Calculated properties

PF₃ adsorbate on Mo₅Si₃(110), Si-terminated | rev-vdW-DF2 (remark: this method missed its lab check on binding energies) | adsorption Gibbs free energy ΔG_ads(T, p) at T = 200 °C and p = 10 Pa, harmonic approximation: 0.05 eV | adsorption Gibbs free energy ΔG_ads(T, p) at T = 300 °C and p = 10 Pa, harmonic approximation: 0.29 eV | adsorption Gibbs free energy ΔG_ads(T, p) at T = 400 °C and p = 10 Pa, harmonic approximation: 0.54 eV